Computed values

amorphous indium gallium zinc oxide with an atomic ratio of In:Ga:Zn = 1:1:4, O atom (bonded to 1 In, 1 Ga and 2 Zn; 2.72 Å from the defect) at an O vacancy holding one H (charge -1; as H on metal; the missing O was bonded to 1 Ga and 2 Zn; nearest metals Ga at 1.6 Å, Zn at 1.7 Å, Zn at 2.3 Å, Zn at 3.1 Å and Zn at 3.2 Å) by r2SCAN meta-GGA (remark: such values missed their lab check; a learned potential made the glass; metals trap two of the electrons, and in HSE06 such forms are almost never as stable as charge +1) → oxygen-17 quadrupolar coupling C_Q 2.24 MHz, electric-field-gradient (EFG) asymmetry η 0.55
the aqueous cleavage of the Si-O bond of Si(OSiH3)F2-OSiH3 (a cluster model of SiO2) by water, 2 further explicit waters, in pure water, associative path by ωB97M-V/SMD//B3LYP-D4 (remark: this method missed its lab check; the change with temperature is unreliable) → activation free energy at 80 °C (largest rise from the reactants or any earlier minimum) 70.4 kJ/mol, common logarithm of the transition-state theory (TST) rate per bond per second in pure water at 80 °C 2.4, activation free energy at 160 °C (largest rise from the reactants or any earlier minimum) 86.9 kJ/mol, common logarithm of the transition-state theory (TST) rate per bond per second in pure water at 160 °C 2.5
a-GeSe₂, one Kr atom, at the bottleneck of one simulation cell, centered 2.23 Å from the nearest atom of the unperturbed glass, shortest guest–host contact Kr···Se 3.14 Å by PBE0-D3(BJ) on r²SCAN+rVV10 geometries (remark: not checked against measurements; a learned potential made the glass) → permeation activation energy EP (maximum along the most favorable pathway through the glass, measured from the free gas) 1.07 eV
aqueous cleavage of the Si-As bond of SiF3-AsH2 (a cluster model of arsenic-doped silicon) by F⁻, associative pathway, 3 additional explicit waters, etchant concentration 1 mol/L by PBE0-D3(BJ)/SMD//B3LYP-D4 (remark: this method missed its lab check; no saddle was found, so a constrained structure stands in for it) → G(TS1) − G(separated reactants) for Si–F formation at 25 °C 33.6 kJ/mol
amorphous InGaO_x (In/Ga = 1/5), Ga atom (neighbours O at 1.84, 1.84 and 1.84 Å; H at 1.62 Å; nearest metal In at 2.98 Å; 1.59 Å from the defect) at an O vacancy holding one H (charge +1; as H on metal; the missing O was bonded to 1 In and 2 Ga; nearest metals Ga at 1.6 Å, In at 2.3 Å, Ga at 2.7 Å, Ga at 2.9 Å and Ga at 3.2 Å) by LAK on r²SCAN geometries (remark: such values missed their lab check; a learned potential made the glass; includes a lasting rearrangement of the glass) → ⁷¹Ga C_Q 10.6 MHz, electric-field-gradient (EFG) asymmetry η 0.25
TiAl (space group P4/mmm, No. 123), diffusion of interstitial chlorine, at the highest saddle for 3D diffusion, Cl coordinated by 3 Al and 3 Ti, host Al/Ti displaced off lattice sites by r2SCAN meta-GGA (remark: run without spin, though r2SCAN would give the crystal moments; rough, from a coarse k-mesh) → defect relaxation volume 23.6 Å^3
intermediate in the gas-phase formation of TaH₂Br₃ and BH₂Br from TaHBr₄ and BH₃ via ligand exchange, total spin 0, having both the existing and the new bonds by ωB97X-D3(BJ) → ΔS(298 K, 1 bar) relative to separated reactants -153.7 J/(mol K), tantalum–boron interatomic distance for the additional bond joining the reactants 2.34 Å, Mayer bond order of the additional Ta–B bond between the two reactants 0.39, tantalum–hydrogen interatomic distance for the additional bond joining the reactants 2.12 Å, Mayer bond order of the additional Ta–H bond between the two reactants 0.25, Σq_Hirshfeld (atoms of reactant 1) 0.09 e
ZrBr₄ adsorbed on the ZrAl₃(110) surface, D0₂₃ structure, Al-terminated by optB88-vdW//rev-vdW-DF2 (remark: the same calculation in rev-vdW-DF2 missed its lab check on binding energies) → free energy of adsorption with harmonic vibrational contributions at 200 °C and 10 Pa -1.11 eV, free energy of adsorption with harmonic vibrational contributions at 300 °C and 10 Pa -0.83 eV, free energy of adsorption with harmonic vibrational contributions at 400 °C and 10 Pa -0.56 eV
amorphous ZrF4, reaction Zr(C2H5)2* + F* + C2H6(g) → Zr(C2H5)3* + HF(g) at a top Zr atom (originally bonded to 6 F), 1.39 nm² cell by r²SCAN+rVV10 (remark: not checked against measurements; one site of one small amorphous model) → reaction energy of ligand uptake 2.84 eV
reaction SiCl₂N(CH₃)₂* → N(CH₃)₂* + SiCl₂* on Mo/Si-terminated tetragonal MoSi₂(110) by harmonic transition-state theory on optB88-vdW//rev-vdW-DF2 (remark: the same calculation in rev-vdW-DF2 missed its lab check on barriers) → log10 of the rate constant of the forward reaction in s⁻¹ at 200 °C 3.4, log10 of the rate constant of the forward reaction in s⁻¹ at 300 °C 5.2, log10 of the rate constant of the forward reaction in s⁻¹ at 400 °C 6.4, base-10 logarithm of the per-site reverse rate constant in s⁻¹ at 300 °C and unit coverages 6.9
N on O's site near the interface of SiO2 on Si3N4, 0.3 Å into the amorphous SiO2 from interface 2, at a site bonded to 2 Si by HSE06 hybrid DFT (remark: one site in one model; shallow levels aren't counted) → stable defect charge at EF − EV = 0, with EV that of a-Si₃N₄ 0.00 e, charge state of lowest formation energy at the conduction band minimum of amorphous Si₃N₄ -1 e
Ru(0001), with a full layer of H in fcc hollows, surface Ru atom (bonded to 2 H and 9 Ru, and to 2 C of the adsorbate; 0.2 Å above the adsorbate-free surface's top heavy atom) beside intact adsorbed C2H2, coverage 0.99 per nm² by r²SCAN+rVV10 (remark: at best metastable, as a reacted form is lower; a bond of the surface opens) → shortest Ru-H bond distance 1.81 Å, longest Ru-H bond distance 1.82 Å, minimum bond distance r_min(Ru–Ru) 2.63 Å, longest Ru–Ru bond length 2.82 Å, minimum Ru–C bond distance to the adsorbed species 2.20 Å, d_max(Ru–C) to the adsorbate 2.27 Å
subsurface interstitial H under the stepped Mo(321) surface, 1.8 H atoms/nm², most stable site 2.15 to 4.3 Å deep by BEEF-vdW on rescaled rev-vdW-DF2 geometries → hydrogen absorption energy E_abs referenced to gas-phase 1/2 H₂ (negative values are exothermic) 0.71 eV
W(110)/a-SiO₂/W(110) stack with 1.8 extra O atoms per nm², O vacancy (1.7 Å into the amorphous SiO2 from the electrode's outer plane; nearest its centre are Si at 1.1 Å, O at 1.9 Å and W at 2.0 Å) in a stack by PBEsol on r²SCAN geometries (remark: atoms' shifts narrowly missed their lab check; one small model of the interface; the stack has a lower, rebuilt form) → defect-induced initial-state Si 2p core-level shift for one atom 1.1 Å from the defect center -0.26 eV, defect-induced initial-state O 1s core-level shift for one atom 1.9 Å from the defect center -0.17 eV, defect-induced initial-state W 4f core-level shift for one atom 2.0 Å from the defect center -0.34 eV, defect-induced initial-state W 4f core-level shift for one atom 2.2 Å from the defect center -0.15 eV, defect-induced initial-state O 1s core-level shift for one atom 2.4 Å from the defect center -0.24 eV, defect-induced initial-state O 1s core-level shift for one atom 2.6 Å from the defect center 0.28 eV
Si-O bond breaking by H2O in the water-solvated Si(OH)₂F-OSi(OH)₃ cluster model of SiO₂, alt. to lowest path found, associative mechanism, pure H₂O, 4 additional explicit H₂O by LC-ωPBE-D3(BJ)/SMD//B3LYP-D4 (remark: this method missed its lab check) → activation free energy at 25 °C (largest rise from the reactants or any earlier minimum) 55.3 kJ/mol
HfZrO4 (space group Pc), Sr on Hf's site next to Y on Hf's site, polar orthorhombic phase, Hf and Zr in alternate (001) planes, charge 0, spin 1/2, about C1 symmetry, nucleus: O with 2 Zr at 2.11 to 2.13 Å, 1 O at 2.30 Å and 1 Sr at 2.45 Å, with the most spin by HSE06 hybrid DFT (remark: a lower, rearranged state exists) → ¹⁷O hyperfine coupling (Axx + Ayy + Azz)/3 -51.7 MHz, axial component of the ¹⁷O hyperfine tensor, (A∥ − A_iso)/2 -107 MHz, nuclear quadrupole coupling constant of ¹⁷O -11.8 MHz, EFG asymmetry (Vxx − Vyy)/Vzz 0.19, local spin population from Voronoi analysis 0.691 electrons, site-projected net spin of s character (PAW sphere) 0.011 electrons
•N≡Ga3 dangling bond with an added F, near the interface of Al₂SiO₅ on GaN(0001), 1.2 Å into the GaN from its (0001̄) nitrogen-face interface with Al₂SiO₅ (interface 2) by r2SCAN meta-GGA (remark: one site in one model; one charge is only metastable; a lower structure may be missing; the passivant doesn't stay bonded at the defect; the defect moves or rebonds away from this site; its depth differs with its charge; the same calculation in HSE06 missed its lab check) → trap energy ET − EV for the 0/-1 transition, with respect to the GaN valence band -0.47 eV
β-Si₃N₄, substitutional mercury impurity at the silicon site (HgSi), charge 0, spin 1, about Cs symmetry, nucleus: N with 3 Si at 1.72 to 1.73 Å, 4.79 Å from the atom with the most spin, mean of 2 alike by r²SCAN on HSE06 geometries (remark: in a test radical the isotropic part was over 25% off the all-electron value) → a_iso(¹⁴N) 2.68 MHz, axial part b of the ¹⁴N hyperfine interaction (A∥ = a_iso + 2b) 1.77 MHz
free-standing (111) slab of polar orthorhombic (Pca21) HfO₂ with 10 cation layers, polar c axis, F⁻ adsorption on the positive face and F-for-O substitution on the negative face, 1 of each per 45 Å² surface cell by r²SCAN+rVV10 (remark: the same calculation in HSE06 missed its lab check; the k-mesh can miss a band edge) → IE from the bulk valence band edge (P⁺ face) 8.11 eV, ionisation potential from the bulk valence band maximum at the negatively polarised face 7.12 eV
dimer-reconstructed Si(100)-(2×1) surface with each dimer atom capped by one Cl, etch step Cl(g) → Cl (on its neighbour Si), with none of the surface's bonds parted (the first reaction of Cl• near the C-Si back bond of (*Si)2(*SiCl)CCl; C in place of the reacting Si atom), 1.18 nm² slab cell by RPBE//r²SCAN+rVV10 (remark: r2SCAN+rVV10 missed its lab check on barriers; a structure isn't fully relaxed; another bond may react more easily; its electronic state is in doubt; semilocal DFT tends to lower or remove radicals' barriers; the etchant has already bound at the start; the saddle may be that of another motion) → transition-state energy relative to the initial state of the path 0.04 eV
wurtzite ZnO (space group P6₃mc, No. 186), substitutional nitrogen impurity at the oxygen site (NO), 1 × 10²⁰ cm⁻³ neutral defects, each with 1 unpaired spin, at 300 K within the RTA by PBEsol (partly with r²SCAN force constants) + T-matrix and Boltzmann transport (remark: the same calculation in r2SCAN missed its lab check; leaves out scattering by the defect's spin or reorientation; the change in the bonds probably reaches beyond the atoms calculated; sensitive to a small gap between the defect's levels) → frequency below which phonons contribute 50% of κL 2.0 THz, phonon mean free path at 50% cumulative thermal conductivity 130 nm
individual O atom on the (100) surface of Ni by r²SCAN+rVV10 (remark: not checked against measurements) → adatom adsorption energy E_ads (gas-phase atom as zero, negative if bound) -5.891 eV
SiC (space group F-43m), interstitial Na at the Si core of the 30° Shockley partial, Burgers vector 1/6⟨112⟩, line along ⟨110⟩, glide plane (111), core structure: glide set, with its core atoms paired along the line, one defect per 12.3 Å of line by r2SCAN meta-GGA (remark: this method missed its lab check in Si) → binding energy to the dislocation (positive = attractive) at a Fermi level 0.49 eV above the VBM 3.94 eV, binding energy to the dislocation (positive = attractive) at a Fermi level 1.72 eV above the VBM 3.94 eV
Si–Si bond oxidation by H₂O₂ in the presence of HF in water (SiH₂(OH)-SiH₃ cluster model of Si), +3 explicit H2O, [etchant] = 1 mol/L, preassociated, alternative to the lowest path, stepwise oxidation by LC-ωPBE-D3(BJ)/SMD//B3LYP-D4 (remark: this method missed its lab check) → activation free energy at 25 °C (largest rise from the reactants or any earlier minimum) 128.6 kJ/mol
the aqueous cleavage of the Ge-Si bond of GeH2(SiH3)-SiH3 (a cluster model of SiGe) by HF2⁻, 1 further explicit water, etchant at 1 mol/L, direct path with no adduct by DLPNO-CCSD(T)/CBS//B3LYP-D4 plus ωB97M-V/SMD solvation (remark: this method missed its lab check; with so few waters the barrier may be far off; ωB97M-V's barriers for Ge and SiGe are far above those from measured etch rates) → activation free energy at 25 °C (largest rise from the reactants or any earlier minimum) 172.3 kJ/mol, log10 of the reaction rate per bond in 1/s from the Eyring equation at 25 °C with 1 M etchant -17.4
F⁻-mediated splitting of AlCl₂(H₂O)-NHAl(OH)₂(H₂O) (AlN model cluster) at its Al–N bond under aqueous conditions, 3 additional explicit waters, etchant concentration 1 mol/L, via initial coordination of the entering group to the metal by ωB97M-V/SMD//B3LYP-D4 (remark: this method missed its lab check; the metal has fewer neighbors than in many solids, so may react far more easily than its film; the metal may hold too few waters; ωB97M-V's barriers on metals are below measured ones; forms with a further bridge, which can be much lower, were left out) → activation free energy at 25 °C (largest rise from the reactants or any earlier minimum) 58.0 kJ/mol, log10 of the reaction rate per bond in 1/s from the Eyring equation at 25 °C with 1 M etchant 2.6
amorphous GaZnO_x (Ga/Zn = 2/1), Zn atom (neighbours O at 2.01, 2.07 and 2.21 Å; H at 1.63 and 1.79 Å; nearest metal Ga at 2.95 Å; 1.63 Å from the defect) at an O vacancy holding two H (charge 0; as two H on metals; the missing O was bonded to 2 Ga and 2 Zn; nearest metals Zn at 1.7 Å, Ga at 2.0 Å, Ga at 2.2 Å, Zn at 2.4 Å and Zn at 3.5 Å) by LAK ΔSCF on r²SCAN geometries (remark: not checked against measurements; a learned potential made the glass) → Zn 2p binding energy relative to the average for zinc in the defect-free film 0.21 eV
TS of the ligand exchange SnCl₂(g) + SiF₄(g) → SnClF(g) + SiClF₃(g), spin multiplicity 1, reaction step 1/2 by ωB97X-D3(BJ) → magnitude of the imaginary vibrational frequency 76 1/cm, Σq_Hirshfeld (atoms of reactant 1) 0.21 e
CH₂CHCH* dissociation into CH₂CH* and CH* on the N/Ti-terminated TiN(100) surface by rev-vdW-DF2 → TS bond distance of the cleaving C–C bond 2.13 Å, ν_imag of the transition state (magnitude, slab frozen) 244 1/cm, net Bader charge of the adsorbate at the transition state -0.41 e, ZPVE correction to the forward barrier height -0.01 eV
GaN (space group P6₃mc, No. 186), substitutional F on the N site at a mixed-type threading dislocation with b = a + c, 1/3⟨11-23⟩ dislocation on (11̄00), line parallel to [0001], energetically preferred core among those found, defect–defect distance along the line 10.4 Å by r2SCAN meta-GGA (remark: this method missed its lab check in Si; may not be converged with the cell's size) → Eb to the dislocation (q = +2, Eb > 0 attractive) 2.57 eV, Eb to the dislocation (q = +1, Eb > 0 attractive) 3.50 eV, Eb to the dislocation (q = 0, Eb > 0 attractive) 4.21 eV
bare (100) face of MgO, surface Mg atom (bonded to 5 O, and to Cl of the adsorbate; 0.1 Å above the adsorbate-free surface's top heavy atom; one of 3 alike) beside intact adsorbed SiHCl3, at a coverage of 0.71/nm² by HSE06 ΔSCF on r²SCAN+rVV10 geometries (remark: its lab check passed, but had no case like this; a bond of the surface opens) → XPS chemical shift of Mg 2p3/2 from the substrate component 0.79 eV
MoC (space group P6̄m2, No. 187), Mg dissolved, Δμi ≤ 0 and vacancy E_f ≥ 0 as the only bounds on the rich limits, no limits from other compounds by r2SCAN meta-GGA (remark: not checked against measurements) → equilibrium Ea for interstitial diffusion from the ground-state site, Mo-rich 6.19 eV, equilibrium Ea for interstitial diffusion from the ground-state site, C-rich 6.62 eV